ordered Ru2Si0.75Ge0.25 [Pm] was studied in r2SCAN, where its density equals 10.11 g/cm³, its mean distance to the nearest neighbour equals 2.457 Å, its lattice constant a equals 5.297 Å, its lattice constant b equals 4.032 Å, its lattice constant c equals 7.428 Å and its β of the conventional cell equals 90.16 °. Within r2SCAN, ordered MoSTe0.5Se0.5 [Imm2] is found to have a density of 6.023 g/cm³, a mean distance to the nearest neighbour of 2.484 Å, a lattice constant a of 6.869 Å, a lattice constant b of 7.313 Å, a lattice constant c of 10.16 Å and a mean distance from Mo to its 6 nearest neighbours of 2.543 Å.